Simulation summary

We ran rigid-ion Morse (force field) on orthorhombic barium titanate (ε_[010] = -1.5%, uniaxial) (remark: doubtful) and found that its lowest optical phonon at the zone centre (negative if imaginary) is 190.0 cm⁻¹.

We ran DFT-PBE on GaInHgTe4 [I-4] and found that its lowest optical phonon at the zone centre (negative if imaginary) is 38.49 cm⁻¹.

We ran Stillinger-Weber (force field) on Zn5CdS5Se [P3m1] and found that its lowest optical phonon at the zone centre (negative if imaginary) is 42.37 cm⁻¹.

We ran SevenNet-l3i5 (machine-learned potential) on WVC [P3m1] and found that its lowest optical phonon at the zone centre (negative if imaginary) is 164.9 cm⁻¹.

We ran DFT (LDA) on tantalum arsenide [I4_1md] and found that its lowest optical phonon at the zone centre (negative if imaginary) is 127.1 cm⁻¹.

When Al3As2Sb [P3m1] is calculated with SCAN, the lowest optical phonon at the zone centre (negative if imaginary) is 54.21 cm⁻¹.

We ran DFT-PBE on MgAgAs-type hafnium nickel tin (under uniaxial strain of -4.5% in the [111] direction, other dimensions fixed) and found that its lowest optical phonon at the zone centre (negative if imaginary) is 177.1 cm⁻¹.

When GaCu2Ag3Fe2 [Pmmm] is calculated with PET-OMat-S (machine-learned potential), the lowest optical phonon at the zone centre (negative if imaginary) is 71.39 cm⁻¹.

We ran DFT-PBEsol on HfGe3O8 [P-42m] and found that its lowest optical phonon at the zone centre (negative if imaginary) is -210.4 cm⁻¹, its mean electronic relative permittivity is 5.165 and its long-wavelength refractive index (mean over directions) is 2.272.

When PbBaP [P-6m2] is calculated with MACE-MPA-0 (machine-learned potential), the lowest optical phonon at the zone centre (negative if imaginary) is -28.38 cm⁻¹.

We ran PET-MAD-S 1.6 (machine-learned potential) on PdHf2 [Fm-3m] (on the lattice of PdAl2) and found that its lowest optical phonon at the zone centre (negative if imaginary) is 207.4 cm⁻¹.

When HfZrCN [P4/mmm] is calculated with DFT-PBE, the lowest optical phonon at the zone centre (negative if imaginary) is 182.1 cm⁻¹.

When tetradymite-type Sb2SeTe2 (ε_[11-20] = +3%, uniaxial) is calculated with PBE+D3(BJ), the lowest optical phonon at the zone centre (negative if imaginary) is 48.69 cm⁻¹.

When BiZr3N [Cmcm] is calculated with PET-OMat-S (machine-learned potential), the lowest optical phonon at the zone centre (negative if imaginary) is 62.51 cm⁻¹.

When PtRu [P4/mmm] ((001) plane strained biaxially by -0.8%) is calculated with PET-OMAD-S (machine-learned potential), the lowest optical phonon at the zone centre (negative if imaginary) is 164.4 cm⁻¹.

We ran DFT-r2SCAN on a sheet of WTeSe and found that its lowest optical phonon at the zone centre (negative if imaginary) is 81.74 cm⁻¹.